Simulation summary

PBEsol on rescaled r2SCAN geometries run on Pt2Al3 (space group P-3m1, No. 164), isolated [2-1-10] wire in vacuum, 0.49 nm in diameter,, 5 atoms per repeat, as Al3Pt2 (remark: partly reconstructed from the ideal cut) finished: density of states at the Fermi level = 0.340 states/(eV atom)
RPBE//rev-vdW-DF2 run on HCN on the (101) face of Al/Cu-terminated θ-CuAl2 (remark: the same calculation in rev-vdW-DF2 missed its lab check on binding energies) finished: harmonic ΔG_ads at 200 °C, 10 Pa = 0.62 eV, harmonic ΔG_ads at 300 °C, 10 Pa = 0.88 eV, harmonic ΔG_ads at 400 °C, 10 Pa = 1.14 eV
DD-r2SCAN run on C (space group Fd-3m), Ge on C's site next to interstitial C, in its lowest form at each charge (remark: the spin is unsure) finished: (0/−1) acceptor level above the valence band = 3.26 eV, pressure coefficient of the (0/-1) transition level relative to the valence band maximum = 0 meV/GPa, pressure coefficient of E_C − ε(0/-1) = 6 meV/GPa
r2SCAN run on V_N near the Si3N4/GaN interface on the polar faces of GaN, 1.4 Å into the amorphous Si3N4 from interface 2, the N face, (000-1), of GaN against Si3N4 (remark: one site in one model; shallow levels aren't counted) finished: equilibrium charge state with E_F = E_VBM of GaN = 1 e, thermodynamically stable charge state at E_F = E_CBM in GaN = -1 e
HSE06 on r2SCAN geometries run on GaN (space group P63mc), interstitial O at the threading edge (a-type) dislocation, Burgers vector 1/3⟨11-20⟩, line along [0001], glide plane (1-100), core structure: 8 ring, one defect per 10.4 Å of line (remark: the same calculation in r2SCAN missed its lab check in Si; the clean core has a lower form, which was corrected for; the core shifts or is rebuilt, so it depends on the defects' spacing) finished: segregation energy to the dislocation with E_F at VBM + 0.65 eV, sign chosen so that positive means attraction = 3.97 eV, segregation energy to the dislocation with E_F at VBM + 2.84 eV, sign chosen so that positive means attraction = 4.82 eV
HSE06 run on O-deficient site (V_O) with added N close to the a-ZrO2/a-Al2O3 interface, 0.1 Å into the amorphous Al2O3 from interface 1 (remark: one site in one model; the defect moves or rebonds away from this site; includes a wider rearrangement of the stack; an unsure charge correction; its depth differs with its charge; this method missed its lab check) finished: thermodynamic transition level ε(+5/+2) relative to the valence band maximum of amorphous ZrO2 = 2.02 eV
TASK run on an O vacancy near the interface of amorphous Hf0.5Zr0.5O2 on amorphous SiO2, 1.2 Å into the amorphous Hf0.5Zr0.5O2 from interface 1 (remark: one site in one model; a metastable level in HSE06; a nearby site is lower; a lower state of another sort isn't counted; a lower structure may be missing; the same calculation in HSE06 missed its lab check) finished: thermodynamic transition level ε(+2/+1) relative to the valence band maximum of amorphous Hf0.5Zr0.5O2 = 3.79 eV
RPBE//r2SCAN+rVV10 run on N-adsorbed InP(110) (θ = 2.7 N/nm², initially adsorbate-free surface), reaction N(g) → N(surface), 1.47 nm² cell (remark: r2SCAN+rVV10 missed its lab check on metals; a rebuilt layer, which a real surface needn't reach) finished: average ΔE of reaction over the coverage range from zero to the present coverage = -4.58 eV
transition-state theory on rev-vdW-DF2//r2SCAN+rVV10 run on hydroxylated α-cristobalite SiO2(101) (single silanols, 4.9 OH/nm²), reaction O-P(NMe2)2* + H2O → O-P(NMe2)(OH)* + HNMe2 (co-reactant's ligand exchange; following O-H* + P(NMe2)3 → O-P(NMe2)2* + HNMe2; the grafted P is bonded to one O of the surface), 1.63 nm² cell (remark: r2SCAN+rVV10 missed its lab check on barriers; a higher saddle may lie on the way; a lower path may exist) finished: lg(r/s⁻¹) per vacant site for reaction from the gas phase at 100 °C and 1 Torr = -7.6, lg(r/s⁻¹) per vacant site for reaction from the gas phase at 200 °C and 1 Torr = -5.4, lg(r/s⁻¹) per vacant site for reaction from the gas phase at 300 °C and 1 Torr = -3.9, lg(r/s⁻¹) per vacant site for reaction from the gas phase at 400 °C and 1 Torr = -2.8, log10(k/s⁻¹) from the adsorbed state at 100 °C = -6.2, log10(k/s⁻¹) from the adsorbed state at 200 °C = -2.0
HSE06 on r2SCAN geometries run on amorphous In-Zn oxide (In:Zn = 5:1), In atom (bonded to 5 O; 3.42 Å from the defect) at an O vacancy (charge +2; the missing O was bonded to 3 In and 1 Zn; nearest metals In at 2.2 Å, In at 2.3 Å, Zn at 2.7 Å, In at 2.7 Å and In at 3.4 Å) (remark: such values missed their lab check, which had only other elements; a learned potential made the glass) finished: C_Q(¹¹⁵In) = 329 MHz
r2SCAN+rVV10//rev-vdW-DF2 run on NH3* → NH2* + H* step on the (10-15) facet of Ru precovered with 0.6 p-cymene per nm², 1.69 nm² cell, cymene: p-cymene (remark: the same calculation in rev-vdW-DF2 missed its lab check on clean surfaces' barriers; the barrier may be too high, as the path starts above the reactants' lowest state; the search may have missed a lower arrangement of the layer; the clean surface's cell may differ in width) finished: change in apparent activation energy relative to the clean surface, both measured from the gas phase = 0.20 eV
r2SCAN ΔSCF on HSE06 geometries run on SiO2/Si(001) interface, O atom (bonded to 2 Si at 1.62 Å with an angle of 128°; 3.6 Å from the defect's centre; 2.8 Å into the amorphous SiO2 from the interface) at a Si dangling bond (backed by three Si, a model of the Pb1 centre) with Al in place of the Si (charge 0; 0.8 Å into the Si from the interface) in a stack (remark: atoms' shifts narrowly missed their lab check; one small model of the interface) finished: O 1s BE shift vs. the same atom without the defect = 0.07 eV